{"compound": "Al2CuNi", "space_group": "P4/mmm, #123", "method": "DFT (LDA)", "formation energy per atom [eV atom⁻¹]": -0.49}
{"compound": "cubic KBH4", "space_group": "F-43m", "method": "RPBE+D3", "formation energy per atom [eV atom⁻¹]": -0.39, "observed": "formation enthalpy -227 kJ/mol (cubic, 298 K)"}